Simulation summary

[r2SCAN+SOC] PdTi2S6 (space group P-1): VB spin splitting = 0.00 meV, spin-splitting parameter α of the valence band = 0.00 eV Å, spin-splitting energy ΔE (CB) = 0.00 meV, spin-splitting coefficient α_CB = 0.00 eV Å
[r2SCAN+SOC] C28H34N8O4Se2 (space group P-1): VB spin splitting = 0.00 meV, spin-splitting parameter α of the valence band = 0.00 eV Å, spin-splitting energy ΔE (CB) = 0.00 meV, spin-splitting coefficient α_CB = 0.00 eV Å
[r2SCAN+SOC] C8H5F3N2 (space group P3_2): VB spin splitting = 0.00 meV, spin-splitting energy ΔE (CB) = 0.00 meV
[r2SCAN+SOC] Au1 Cs1 O1 (space group I4/mmm): VB spin splitting = 0.00 meV, spin-splitting parameter α of the valence band = 0.00 eV Å, spin-splitting energy ΔE (CB) = 0.00 meV, spin-splitting coefficient α_CB = 0.00 eV Å
[r2SCAN+SOC] C22H24N6O12Zn2 (space group P-1): VB spin splitting = 0.00 meV, spin-splitting parameter α of the valence band = 0.00 eV Å, spin-splitting energy ΔE (CB) = 0.00 meV, spin-splitting coefficient α_CB = 0.00 eV Å
[r2SCAN+SOC] Cl6 Rb2 Se1 (space group Fm-3m): VB spin splitting = 0.00 meV, spin-splitting parameter α of the valence band = 0.00 eV Å, spin-splitting energy ΔE (CB) = 0.00 meV, spin-splitting coefficient α_CB = 0.00 eV Å
[r2SCAN+SOC] In1 O6 V1 Zn2 (space group C2/c): VB spin splitting = 0.00 meV, spin-splitting parameter α of the valence band = 0.00 eV Å, spin-splitting energy ΔE (CB) = 0.00 meV, spin-splitting coefficient α_CB = 0.00 eV Å
[r2SCAN+SOC] C10H21ClN2O (space group P2_1): VB spin splitting = 0.00 meV, spin-splitting energy ΔE (CB) = 0.00 meV
[r2SCAN+SOC] RbTl2ZnBr5 (space group I4/mcm): VB spin splitting = 0.00 meV, spin-splitting parameter α of the valence band = 0.00 eV Å, spin-splitting energy ΔE (CB) = 0.00 meV, spin-splitting coefficient α_CB = 0.00 eV Å
[r2SCAN+SOC] C9H8Br2O3 (space group P21): VB spin splitting = 6 meV, spin-splitting parameter α of the valence band = 0.06 eV Å, spin-splitting energy ΔE (CB) = 0.00 meV
[r2SCAN+SOC] Ac1 Bi1 O1 Se2 (space group P4/nmm): VB spin splitting = 0.00 meV, spin-splitting parameter α of the valence band = 0.00 eV Å, spin-splitting energy ΔE (CB) = 0.00 meV, spin-splitting coefficient α_CB = 0.00 eV Å
[r2SCAN+SOC] Y(SeO3)F (space group P21/m): VB spin splitting = 0.00 meV, spin-splitting parameter α of the valence band = 0.00 eV Å, spin-splitting energy ΔE (CB) = 0.00 meV, spin-splitting coefficient α_CB = 0.00 eV Å
[r2SCAN+SOC] CdSO4·H2O (space group P2_1/c): VB spin splitting = 0.00 meV, spin-splitting parameter α of the valence band = 0.00 eV Å, spin-splitting energy ΔE (CB) = 0.00 meV, spin-splitting coefficient α_CB = 0.00 eV Å
[r2SCAN+SOC] BaAs3 (space group P21/c): VB spin splitting = 0.00 meV, spin-splitting parameter α of the valence band = 0.00 eV Å, spin-splitting energy ΔE (CB) = 0.00 meV, spin-splitting coefficient α_CB = 0.00 eV Å
[r2SCAN+SOC] C10H10N4O6Zn (space group P2_1/c): VB spin splitting = 0.00 meV, spin-splitting parameter α of the valence band = 0.00 eV Å, spin-splitting energy ΔE (CB) = 0.00 meV, spin-splitting coefficient α_CB = 0.00 eV Å
[r2SCAN+SOC] P1 S2 Sc1 Se2 (space group P-1): VB spin splitting = 0.00 meV, spin-splitting parameter α of the valence band = 0.00 eV Å, spin-splitting energy ΔE (CB) = 0.00 meV, spin-splitting coefficient α_CB = 0.00 eV Å
[r2SCAN+SOC] Ag2 Cl6 Rb2 Sr1 (space group C2/m): VB spin splitting = 0.00 meV, spin-splitting parameter α of the valence band = 0.00 eV Å, spin-splitting energy ΔE (CB) = 0.00 meV, spin-splitting coefficient α_CB = 0.00 eV Å
[r2SCAN+SOC] C9H10 (space group P2_1/c): VB spin splitting = 0.00 meV, spin-splitting parameter α of the valence band = 0.00 eV Å, spin-splitting energy ΔE (CB) = 0.00 meV, spin-splitting coefficient α_CB = 0.00 eV Å
[r2SCAN+SOC] Ba1 Pb2 Se3 (space group Immm): VB spin splitting = 0.00 meV, spin-splitting parameter α of the valence band = 0.00 eV Å, spin-splitting energy ΔE (CB) = 0.00 meV, spin-splitting coefficient α_CB = 0.00 eV Å
[r2SCAN+SOC] GeSb4S7 (space group P-3m1): VB spin splitting = 0.00 meV, spin-splitting parameter α of the valence band = 0.00 eV Å, spin-splitting energy ΔE (CB) = 0.00 meV, spin-splitting coefficient α_CB = 0.00 eV Å
[r2SCAN+SOC] Cl1 H3 K4 (space group Cmmm): VB spin splitting = 0.00 meV, spin-splitting parameter α of the valence band = 0.00 eV Å, spin-splitting energy ΔE (CB) = 0.00 meV, spin-splitting coefficient α_CB = 0.00 eV Å
[r2SCAN+SOC] O4 Pd1 Ti1 (space group I4_1md): VB spin splitting = 0.00 meV, spin-splitting energy ΔE (CB) = 0.00 meV
[r2SCAN+SOC] Ge1 Lu1 S3 Tl1 (space group P2_1/m): VB spin splitting = 0.00 meV, spin-splitting parameter α of the valence band = 0.00 eV Å, spin-splitting energy ΔE (CB) = 0.00 meV, spin-splitting coefficient α_CB = 0.00 eV Å
[r2SCAN+SOC] Ag3 S8 Te1 Y3 (space group R-3m): VB spin splitting = 0.00 meV, spin-splitting parameter α of the valence band = 0.00 eV Å, spin-splitting energy ΔE (CB) = 0.00 meV, spin-splitting coefficient α_CB = 0.00 eV Å
[r2SCAN+SOC] Cs2 Np1 O12 Pa3 (space group R-3m): VB spin splitting = 0.00 meV, spin-splitting parameter α of the valence band = 0.00 eV Å, spin-splitting energy ΔE (CB) = 0.00 meV, spin-splitting coefficient α_CB = 0.00 eV Å
[r2SCAN+SOC] Br6 K5 Tl1 (space group C2/m): VB spin splitting = 0.00 meV, spin-splitting parameter α of the valence band = 0.00 eV Å, spin-splitting energy ΔE (CB) = 0.00 meV, spin-splitting coefficient α_CB = 0.00 eV Å
[r2SCAN+SOC] I8 Li6 Zn1 (space group Fm-3m): VB spin splitting = 0.00 meV, spin-splitting parameter α of the valence band = 0.00 eV Å, spin-splitting energy ΔE (CB) = 0.00 meV, spin-splitting coefficient α_CB = 0.00 eV Å
[r2SCAN+SOC] RaCu2S2 (space group I4/mmm): VB spin splitting = 0.00 meV, spin-splitting parameter α of the valence band = 0.00 eV Å, spin-splitting energy ΔE (CB) = 0.00 meV, spin-splitting coefficient α_CB = 0.00 eV Å
[r2SCAN+SOC] Rb2Li2HfTe4 (space group C222): VB spin splitting = 0.00 meV, spin-splitting parameter α of the valence band = 0.07 eV Å, spin-splitting energy ΔE (CB) = 0.00 meV, spin-splitting coefficient α_CB = 0.08 eV Å
[r2SCAN+SOC] Li2SeO3 (space group P-1): VB spin splitting = 0.00 meV, spin-splitting parameter α of the valence band = 0.00 eV Å, spin-splitting energy ΔE (CB) = 0.00 meV, spin-splitting coefficient α_CB = 0.00 eV Å
[r2SCAN+SOC] Cl1 H1 Hg1 O4 (space group Pbcm): VB spin splitting = 0.00 meV, spin-splitting parameter α of the valence band = 0.00 eV Å, spin-splitting energy ΔE (CB) = 0.00 meV, spin-splitting coefficient α_CB = 0.00 eV Å
[r2SCAN+SOC] YScO3 (space group P63/mmc): VB spin splitting = 0.00 meV, spin-splitting parameter α of the valence band = 0.00 eV Å, spin-splitting energy ΔE (CB) = 0.00 meV, spin-splitting coefficient α_CB = 0.00 eV Å